crystal  functional  remark  result
YbPd(110)/Mo$_{3}$Ge(110) stack  r2SCAN+rVV10  -  interface separation energy 3.15 J m⁻²; shortest interatomic distance across the interface 2.59 Å; contact potential difference Φ(YbPd) − Φ(Mo$_{3}$Ge) -0.657 eV
P21/m Bi2In4S9(100) on Pm-3m LaAlO3(110)  r2SCAN+rVV10  -  interface separation energy 0.473 J m⁻²; shortest interatomic distance across the interface 2.38 Å; interfacial dipole 1.40 eV
InN(10-10)/BAs(111)A stack, coincidence cell 2  r2SCAN+rVV10  -  interface separation energy 3.16 J m⁻²; shortest interatomic distance across the interface 1.49 Å; interfacial dipole 0.416 eV
TaN(11-20) (P-6m2)/Ca$_{3}$VN$_{3}$(010) stack  r2SCAN+rVV10  this method failed a lab check: work of separation  interface separation energy 2.41 J m⁻²